1. Ti2Ru3Al (P4/mmm): HSE06 density of states N(E) averaged over approximately EF ± 0.2 eV 0.250 states/eV per atom
2. ZnCd4S2Te3 (Cm): HSE06 computed VBM–CBM gap 1.16 eV
3. SrIn8 (I4/mmm), (1 0 0) face, slab thickness = 14.7 Å: BEEF-vdW (remark: doubtful: it includes the strain energy of another functional's geometry) surface formation energy 0.43 J m⁻²
4. TiNbMo2N4 (P-6m2), (11-20) face, slab thickness = 5.7 Å: BEEF-vdW density of states N(E) averaged over approximately EF ± 0.2 eV 0.654 states/eV per atom
5. SrY4Rh5 (P4/mmm): PBEsol ΔEf -0.66 eV/atom
6. In7P2As2Sb3 (I-4m2), bismuth-for-antimony substitution (site 1 of 2), 1 in every 6 substituted: BLYP+D3 (remark: doubtful: it includes the strain energy of another functional's geometry) ΔE_sub 0.35 eV
7. Ca3AuIn3Ge2 (P31m), neutral germanium-site vacancy, 27-atom supercell, referenced to the pure elements: r2SCAN E_form 1.29 eV
8. Mn6CN2 (P-31m), (11-20) face, slab thickness = 7.1 Å: PBEsol+DMFT largest persistent d-electron local moment in the paramagnet 3.441 μ_B, highest instantaneous on-site magnetic moment of the d electrons 3.647 μ_B